| Compound | Case | Functional | Remark | Harmonic wavenumber [cm-1] |
|---|---|---|---|---|
| pristine Mo(110) | gain peak (mostly the umbrella of CH3 bonded to three Mo) in the infrared difference spectrum (after less before, reacting groups only, field normal to the surface, 20 cm-1 line width) of the step AlMe3 → AlMe2* + Me*, supercell cross-section 1.1 nm² | r²SCAN+rVV10 | such values missed their lab check in r2SCAN+rVV10; the product may have lower forms | 1249 |